First-principles data

* TiMnO$_4$ [P2/c, monoclinic], (001) facet, 4.9 Å slab: r2SCAN (remark: not the ground state) IP 6.98 eV
* CaSnS$_2$ [P4/mmm, tetragonal]: r2SCAN isotropic shear modulus μ (Hill approximation) 34.02 GPa, Young's modulus (Voigt–Reuss–Hill average) 85.88 GPa, elastic stiffness coefficient c$_{11}$ 108.1 GPa, elastic stiffness coefficient c$_{12}$ 52.02 GPa, elastic stiffness coefficient c$_{13}$ 20.60 GPa, elastic stiffness coefficient c$_{33}$ 138.5 GPa
* B2 FeAl, Os$_{\mathrm{Fe}}$ center, on 1 of 16 sublattice sites: r2SCAN (remark: doubtful) D(E) averaged from about 0.4 eV below to about 0.4 eV above E$_F$ 0.775 states/eV per atom, spin polarisation in the vicinity of the Fermi level -63.11 %, total magnetization of the cell 17.11 μB, max. atomic spin moment m$_s$ 2.018 μB
* Pd$_7$ZnSb$_2$As$_2$ [I4/mmm, tetragonal]: HSE06 (remark: doubtful: it includes the strain energy of another functional's geometry) formation enthalpy -0.47 eV atom⁻¹
* Ge$_4$Si$_3$ [Imm2, orthorhombic], P$_{\mathrm{Si}}$ center (site 6 of 6), on 1 of 12 sublattice sites: PET-OMat-S (machine-learned potential) ΔE$_{sub}$ 0.27 eV
* YMnGe, (001)-cut slab, thickness ≈ 14 Å, indices referred to the ordered cell, Mg substituted for the outermost Y: PBEsol magnetic moment 0.61 μB per atom
* BaRu$_2$O$_8$ [C2/m, monoclinic], (110) facet, 4.7 Å slab: PBEsol D(E) averaged from about 0.2 eV below to about 0.2 eV above E$_F$ 0.766 states/eV per atom, spin polarisation in the vicinity of the Fermi level 81.54 %, max. atomic spin moment m$_s$ 0.408 μB
* Pt8PdCu2 [P-1], neutral B interstitial, 33-atom cell: r2SCAN maximum host-atom displacement Δr$_{max}$ 0.141 Å
* NpNi$_2$Ge$_2$ [I4/mmm, tetragonal], (100) facet, 6.0 Å slab: PBEsol (remark: not the ground state) workfunction 4.00 eV
* Ta$_2$GaC MAX phase, Ag$_{\mathrm{Ta}}$ center, on 1 of 16 sublattice sites: HSEsol D(E) averaged from about 0.4 eV below to about 0.4 eV above E$_F$ 0.269 states/eV per atom
* Sr2Ir4InSb3 [C222], Ge substituting for Sb (4-fold site), 1 in 9: SOGGA11 (remark: doubtful: it includes the strain energy of another functional's geometry) ΔE$_{sub}$ 0.23 eV
* SrRh2As2 [I4/mmm], (100) surface, 8.1 Å film: r2SCAN workfunction 3.95 eV
* Fe$_6$Co$_2$N, (101)-cut slab, thickness ≈ 8 Å, indices referred to the ordered cell, Mn substituted for the outermost Co: PBEsol mean nearest-neighbor separation 2.001 Å, vertical height h between the lowest and highest atoms 6.789 Å, shortest interatomic distance between a substituted site and the remainder of the film 2.508 Å
* CrAl12, (001) film, about 8 Å thick, with Ga for the outermost Al: HSEsol spin polarisation in the vicinity of the Fermi level 20.96 %
* Hf$_3$RhS$_6$ [R-3, rhombohedral], (11-20) facet, 12.1 Å slab: r2SCAN mean nearest-neighbor separation 2.432 Å, film thickness t from the outermost nuclear positions 12.07 Å, smallest interatomic separation 2.350 Å
* CsLiCd3O4 [Cm], (010) surface, 7.5 Å film: PBEsol+D3(BJ) (remark: doubtful: it includes the strain energy of another functional's geometry) surface formation energy 1.03 J m-2